According to r2SCAN meta-GGA, InLa6Sn2 in P-62m has a net magnetic moment of 0.6 μB/atom.

At the r2SCAN+U level, MgMoO12P3Ti in R3c shows a net magnetic moment of 0.2 μB/atom.

At the r2SCAN meta-GGA level, ScMo2Fe9 in R-3m shows a net magnetic moment of 1.7 μB/atom.

According to r2SCAN meta-GGA, AgSc6Te2 in P-62m has a net magnetic moment of 0.1 μB/atom.

At the r2SCAN+U level, Ba4NiO12Re2 in R-3m shows a net magnetic moment of 0.1 μB/atom.

At the r2SCAN meta-GGA level, InPdTiZr in P4mm shows a net magnetic moment of 0.2 μB/atom.

At the r2SCAN meta-GGA level, RuPO4 in Cmcm shows a net magnetic moment of 0.0 μB/atom.

At the r2SCAN meta-GGA level, As2NiPd2V in Pmc2_1 shows a net magnetic moment of 0.0 μB/atom.